DFT results

| Crystal | Symmetry | Case | Theory | Remark | Energy relative to the P3m1 phase [meV atom⁻¹] |
|---|---|---|---|---|---|
| 4H-SiC | P63mc | started as P63mc | PW91 | doubtful: it includes the strain energy of another functional's geometry | -0.19 |
| 2H-Si0.5Ge0.5 | - | - | WC | doubtful: it includes the strain energy of another functional's geometry | 9.52 |